Computed values

PBEsol+D3(BJ) predicts that Sr2NH [R-3m] has a calculated direct gap E_g,dir of 1.821 eV.

PBEsol predicts that Fe incorporated on the Mo sublattice (Fe_Mo) (next to 8 Mo) in intermetallic WMo3 [Fm-3m] (1 out of 24) (remark: doubtful: the moment doesn't fit the electron count, so bands are partly filled on this k-mesh) has a calculated HOMO-LUMO gap of 0.000 eV.

r²SCAN+D3(BJ) gives 1T-TiS2 a calculated HOMO-LUMO gap of 0.115 eV.

HSEsol predicts that the (110) surface plane of intermetallic Ti5Ru4Al [P4/mmm] (thickness t = 6.5 Å) (remark: doubtful: it includes the strain energy of another functional's geometry) has a surface formation energy of 2.79 J/m2.

r²SCAN predicts that the neutral Si vacancy (V_Si) in lanthanum iron silicide LaFe2Si [R3m] (supercell size: 32 atoms) (remark: doubtful) has a total spin magnetic moment of the cell of 31.25 μ_B.

LDA predicts that a (101)-oriented film of calcium cobalt antimonide CaCoSb2 (about 8 Å thick, orientation given in the ordered crystal's axes, with tin in place of the outermost antimony) has a WF of 4.10 eV.

r²SCAN predicts that a neutral Al vacancy (site 2 of 4) in Ca3LaAl8 [R3m] (48-atom cell) has a near-Fermi-level density of states (DOS, window half-width ≈ 0.4 eV) of 0.483 states/eV per atom.

HSE06 predicts that the (11-20) surface plane of nickel gold antimonide NiAu2Sb6 [P-31m] (thickness t = 6.8 Å) (remark: doubtful: it includes the strain energy of another functional's geometry) has a surface formation energy of 0.45 J/m2.

PBEsol gives the (0001) surface of MnIr2Al4 [R-3m] (20.1 Å film) a calculated band gap of 0.00 eV.

SevenNet-l3i5 (machine-learned potential) predicts that Sb substituting for Hg (site 2 of 3) in Hg3Zn3SeTe5 [Pm] (1 in 6) has a substitution energy of 0.76 eV.

EAM (force field) gives intermetallic Ti6Co2NiPd3 [Cmmm] (remark: doubtful: the cell and its end members may not have kept one structure) a ΔE_mix vs. P4/mmm Ti2CoPd and P4/mmm Ti2NiPd of 0.441 meV/atom.

r²SCAN+D3(BJ)-ATM gives the (11-20) surface of Hf4C2SbAs [P-6m2] (8.4 Å film) (remark: doubtful: it includes the strain energy of another functional's geometry) a surface formation energy of 2.16 J/m2.

r²SCAN predicts that the (001) surface plane of orthorhombic perovskite CaIrO3 (thickness t = 5.3 Å) has a near-Fermi-level density of states (DOS, window half-width ≈ 0.2 eV) of 0.555 states/eV per atom.

PBEsol predicts that I incorporated on the Se sublattice (I_Se) (next to 1 Nb and 2 Zr) in a sheet of zirconium niobium selenide Zr2NbSe6 (1 out of 18) (remark: doubtful) has a WF of 4.90 eV.

r²SCAN+SOC predicts that a neutral As-on-N antisite defect (As_N) in In3GaN2As2 [Cmm2] (supercell size: 32 atoms) has a near-Fermi-level density of states (DOS, window half-width ≈ 0.4 eV) of 0.116 states/eV per atom.

HSE06 gives a (100) film of LaPdAuGe2 (about 9 Å thick (on the ordered crystal's own axes), with Ag for the outermost Au) a WF of 4.12 eV.